half-Heusler LuPtSb, Au incorporated on the Pt sublattice, 1/8 substitution / vdW-DF / calculated energy gap between occupied and unoccupied states 0.000 eV
CdGa2HfO6 (space group P-3m1), (10-10) surface, 8.9 Å film / r²SCAN / E_surf 0.74 J m⁻²
tungsten trioxide (space group P-421m, No. 113), Ir incorporated on the W sublattice, 1/8 substitution / r²SCAN (remark: doubtful) / maximum site-projected spin moment 1.014 μB
Ti2Al2Hf2C5 (space group R-3m, No. 166) / HLE17 (remark: doubtful: the average over energy may be far from the value at the Fermi level itself, and can even change the other way) / N(E) within ~0.4 eV of EF 0.284 states/eV per atom